Calculated properties

CCSD(T)//ωB97X-D3(BJ) run on gas-phase dissociative ionization e⁻ + AlCl2(SMe) → AlCl(SMe) + Cl⁺ + 2 e⁻ (remark: not checked against measurements) finished: 0 K thermochemical threshold energy = 17.91 eV
DFT (r2SCAN) run on amorphous phase of In-Ga-Zn-O with 3:1:2 cation stoichiometry, In atom (bonded to 6 O at 2.10 to 2.37 Å), defect-free, quenched sample 2 (remark: such values missed their lab check, which had only other elements; a learned potential made the glass) finished: QCC C_Q for In-115 = -251 MHz, electric-field-gradient (EFG) asymmetry η = 0.63